compound & symmetry & case & functional & remark & result \\
\hline
CaCd2TeO6 & No. 146 & - & PBEsol & - & C33 149.1 GPa; C44 56.79 GPa; highest Γ-point phonon frequency of the simulation cell 688.0 cm-1; Poisson's ratio (Voigt–Reuss–Hill average) 0.308; longitudinal acoustic velocity (polycrystalline average) 5.649 km/s; shear sound speed (polycrystalline) 2.974 km/s \\
CaLa2In & No. 123 & neutral lanthanum on the indium site (La_In), vs. pure elements, 32 atoms/cell & PET-OMAD-S (machine-learned potential) & - & formation energy E_f 1.78 eV \\
B-Ta2O5 & C2/c & neutral H interstitial, 28-atom cell, Ta-rich & optB86b-vdW & doubtful: it includes the strain energy of another functional's geometry & formation energy E_f 0.97 eV \\
IrPt & - & thin film exposing the (001) face, approx. thickness 8 Å, Rh instead of the outermost Ir & PBEsol & - & ⟨dNN⟩ 2.673 Å; out-of-plane distance between the outermost atoms 5.684 Å; nearest-neighbour separation between a substitutional atom and the host film 2.663 Å \\
Ba3Pd2Zn4(001) surface & No. 12 & film thickness 8.8 Å & PBEsol & - & surface formation energy 0.54 J m⁻² \\
Ta5BGe3 & No. 193 & neutral tantalum vacancy (V_Ta) (17-fold site), vs. pure elements, 36 atoms/cell & HSE06 & doubtful: it includes the strain energy of another functional's geometry & formation energy E_f 2.33 eV \\
ordered Hg0.25Zn0.75O & No. 31 & selenium incorporated on the oxygen sublattice (Se_O) (site 2 of 3), 1/16 substitution & SevenNet-l3i5 (machine-learned potential) & - & substitutional energy 1.83 eV \\
cubic titanium trialuminide & - & hafnium incorporated on the titanium sublattice (Hf_Ti), 1/8 substitution & AM05 & doubtful: it includes the strain energy of another functional's geometry & substitutional energy 0.07 eV \\
MgNi2SbO6 & R3 & Cu substituting for Ni (site 2 of 2), 1 in 8 & r2SCAN & doubtful & D(E) averaged from about 0.4 eV below to about 0.4 eV above EF 0.184 states/eV per atom; electron spin polarization in an energy window around EF 97.47 %; M_tot per cell 9 μ_B; maximum site-projected spin moment 1.444 μ_B \\
La2YSc & No. 160 & - & SevenNet-0 (machine-learned potential) & - & G_VRH 4.37 GPa; Young's modulus E in the Hill approximation 12.54 GPa; C11 35.76 GPa; C12 29.33 GPa; C13 29.09 GPa; C33 47.17 GPa \\
La3AuGa2 & No. 123 & - & PET-MAD-S 1.6 (machine-learned potential) & without LO-TO splitting & top zone-centre optical mode 130 cm-1 \\
Ti2GeO6 & No. 15 & - & mBEEF & - & theoretical widest gap in the density of states around EF 4.252 eV; theoretical E_LUMO − E_HOMO 4.252 eV \\
Mo2PtC & No. 164 & - & r2SCAN & - & lattice parameter a 2.911 Å; unit-cell edge length c 7.057 Å \\
Si6C & No. 160 & neutral silicon vacancy (V_Si) (site 10 of 12), silicon-rich, 42 atoms/cell & PBEsol & - & formation energy E_f 2.07 eV \\
V3W5 & No. 123 & - & MACE-MPA-0 (machine-learned potential) & - & volume 15.1 Å³ per atom \\
Ta2NiPtSi2 & No. 115 & - & LDA & - & theoretical bandgap 0.00 eV \\
Cu7Al6 & No. 166 & palladium incorporated on the copper sublattice (Pd_Cu) (12-fold site), 1/28 substitution & PBEsol & doubtful & substitutional energy -1.02 eV \\
FePdSb4(001) surface & No. 14 & film thickness 6.4 Å & PBEsol & - & ⟨dNN⟩ 2.562 Å; film thickness t from the outermost nuclear positions 4.032 Å; shortest interatomic distance d_min 2.539 Å \\
K2CuCoH6 & - & thin film exposing the (11-20) face, ~11 Å thick, indexed on the ordered crystal's axes, outermost H replaced by Br & r2SCAN & - & VBM depth below vacuum 5.71 eV \\
potassium aurate (KAuO2) & No. 63 & (100) facet, film thickness 6.5 Å & HSE06 & - & ⟨dNN⟩ 2.141 Å; film thickness t from the outermost nuclear positions 4.299 Å; shortest interatomic distance d_min 1.987 Å \\
copper zinc silicon selenide (Cu2ZnSiSe4) & No. 1 & - & HSE06 & - & formation energy from the elements -0.55 eV/atom \\
Hf6PtSn & No. 200 & neutral tin on the platinum site (Sn_Pt), supercell of 32 atoms & PBEsol & - & D(E) averaged from about 0.4 eV below to about 0.4 eV above EF 0.810 states/eV per atom \\
ScCuGa2 & No. 63 & platinum incorporated on the copper sublattice (Pt_Cu), 1/8 substitution & HSE06 & - & D(E) averaged from about 0.4 eV below to about 0.4 eV above EF 0.296 states/eV per atom \\
Cr3CoTe8 & C2/m & - & r²SCAN+rVV10 & - & lattice parameter a 12.01 Å; lattice parameter b 7.628 Å; unit-cell edge length c 8.927 Å; calculated density 6.778 g/cc; ⟨dNN⟩ 2.621 Å; conventional unit-cell parameter β 132.2 ° \\
Na5MoNO4 & No. 63 & germanium incorporated on the nitrogen sublattice (Ge_N), 1/4 substitution & B3PW91 & - & M_tot per cell 1 μ_B; maximum site-projected spin moment 0.289 μ_B \\
AsSe2 & No. 12 & - & r²SCAN+rVV10 & - & formation energy from the elements -0.07 eV/atom \\
CrWN2(11-20) surface & No. 160 & film thickness 8.5 Å & HSE06 & not the ground state; doubtful: it includes the strain energy of another functional's geometry & surface formation energy 1.79 J m⁻² \\
Cr2Co(001) surface & No. 139 & film thickness 11.1 Å & r²SCAN-L & doubtful: it includes the strain energy of another functional's geometry & surface formation energy 3.44 J m⁻² \\
ordered In0.8Al0.2N & No. 8 & - & PBEsol+D3 & - & theoretical widest gap in the density of states around EF 0.214 eV; theoretical E_LUMO − E_HOMO 0.214 eV \\
Ti4TaV3Si8 & No. 25 & neutral vanadium on the titanium site (site 4 of 4), supercell of 32 atoms & HSE06 & - & D(E) averaged from about 0.4 eV below to about 0.4 eV above EF 0.422 states/eV per atom \\
PdCu5 & No. 65 & platinum incorporated on the copper sublattice (Pt_Cu) (site 1 of 3), 1/30 substitution & r²SCAN+SOC & - & D(E) averaged from about 0.4 eV below to about 0.4 eV above EF 0.315 states/eV per atom \\
Sb4Te3 & No. 166 & aluminum incorporated on the antimony sublattice (Al_Sb) (6-fold site), 1/16 substitution & PET-OMAD-S (machine-learned potential) & doubtful: it relaxed to a cell whose proportions differ from the given one's by over 8% & substitutional energy -0.43 eV \\